Task: estimate the r²SCANh result for MoV3O6 (R3).
Answer: heat of formation -2.57 eV per atom

Task: estimate the vdW-DF-cx result for TlAsO2 (Cc).
Answer: heat of formation -1.10 eV per atom